## 3C-SiC (space group F-43m), substitutional K on the Si site, defect conc. 1E20/cm3, q = +1, 2 unpaired e⁻, excl. free-carrier scattering
PBEsol (partly with r2SCAN force constants) + T-matrix and Boltzmann transport results
remark: the same calculation in r2SCAN missed its lab check on dopants that give free carriers; the defect's scattering is probably a little low; leaves out scattering by the defect's spin or reorientation; may not be converged in the phonon mesh
reduction of the lattice thermal conductivity at 300 K: 65 %
added thermal resistivity at 300 K: 3.8 m K/kW

## C (space group Fd-3m), Fe on C's site, neutral, 1e20 defects/cm³
r2SCAN + T-matrix and Boltzmann transport results
remark: this method missed its lab check
reduction of the lattice thermal conductivity at 300 K: 73 %
added thermal resistivity at 300 K: 1.2 m K/kW

## alpha-Al<sub>2</sub>O<sub>3</sub> (space group R-3c), substitutional Er on the Al site, neutral defects, 1 × 10²⁰ cm⁻³, directionally averaged
PBEsol (partly with r2SCAN force constants) + T-matrix and Boltzmann transport results
remark: the same calculation in r2SCAN missed its lab check; may not be converged in the phonon mesh
reduction of the lattice thermal conductivity at 300 K: 33 %
added thermal resistivity at 300 K: 13 m K/kW

## rock salt MgO, Ni interstitial defect, charge state 0, 1×10²⁰ defects per cm³
PBEsol (partly with r2SCAN force constants) + T-matrix and Boltzmann transport results
remark: the same calculation in r2SCAN missed its lab check; rough, as an atom is too loosely held to be harmonic
reduction of the lattice thermal conductivity at 300 K: 46 %
added thermal resistivity at 300 K: 15 m K/kW

## zinc-blende InP (space group F-43m), Ge on In's site, charge +1, no free-carrier scattering, 1e20 defects/cm³
r2SCAN + T-matrix and Boltzmann transport results
remark: this method missed its lab check on dopants that give free carriers; the defect's scattering is probably a little low
reduction of the lattice thermal conductivity at 300 K: 43 %
added thermal resistivity at 300 K: 12 m K/kW

## zinc-blende GaAs (space group F-43m), H on As's site, neutral, H relaxed off the site, like an interstitial beside a vacancy, 1e20 defects/cm³
r2SCAN + T-matrix and Boltzmann transport results
remark: this method missed its lab check; rough, as an atom is too loosely held to be harmonic
reduction of the lattice thermal conductivity at 300 K: 71 %
added thermal resistivity at 300 K: 57 m K/kW

## ZnInGaO4 (space group R3m), P on Ga's site, ordered model, charge +2, no free-carrier scattering, 1e20 defects/cm³, averaged over directions
HSE06 (partly with r2SCAN force constants) + T-matrix and Boltzmann transport results
remark: the same calculation in r2SCAN missed its lab check on dopants that give free carriers; the defect's scattering is probably a little low; the real, disordered material conducts heat much less well; probably a little high, from the phonon mesh
reduction of the lattice thermal conductivity at 300 K: 16 %
added thermal resistivity at 300 K: 7.5 m K/kW

## monoclinic Ga<sub>2</sub>O<sub>3</sub>, substitutional C on the O site, threefold-coordinated O site with two tetrahedral Ga neighbors, neutral charge state, C relaxed off-center, defect concentration 1×10²⁰ cm⁻³, directionally averaged
r2SCAN + T-matrix and Boltzmann transport results
remark: this method missed its lab check; probably a little high, from the phonon mesh
reduction of the lattice thermal conductivity at 300 K: 11 %
added thermal resistivity at 300 K: 6.8 m K/kW

## Si-I, K interstitial defect, +1 charge state, 1 × 10²⁰ defects per cm³, excluding phonon scattering by free carriers
HSE06 (partly with r2SCAN force constants) + T-matrix and Boltzmann transport results
remark: the same calculation in r2SCAN missed its lab check on dopants that give free carriers
reduction of the lattice thermal conductivity at 300 K: 46 %
added thermal resistivity at 300 K: 4.8 m K/kW

## zinc blende AlP (space group F-43m), Cu interstitial defect, +1 charge state, 1 × 10²⁰ defects per cm³, excluding phonon scattering by free carriers
r2SCAN + T-matrix and Boltzmann transport results
remark: this method missed its lab check on dopants that give free carriers; the defect's scattering is probably a little low
reduction of the lattice thermal conductivity at 300 K: 55 %
added thermal resistivity at 300 K: 11 m K/kW

## cubic GaP, substitutional As on the P site, charge state 0, 1×10²⁰ defects per cm³
PBEsol (partly with r2SCAN force constants) + T-matrix and Boltzmann transport results
remark: the same calculation in r2SCAN missed its lab check
reduction of the lattice thermal conductivity at 300 K: 38 %
added thermal resistivity at 300 K: 6.3 m K/kW

## zinc-blende BP (space group F-43m), C on B's site, neutral, 1 unpaired electron, 1e20 defects/cm³
r2SCAN + T-matrix and Boltzmann transport results
remark: this method missed its lab check; leaves out scattering by the defect's spin or reorientation; sensitive to a small gap between the defect's levels
reduction of the lattice thermal conductivity at 300 K: 14 %
added thermal resistivity at 300 K: 0.35 m K/kW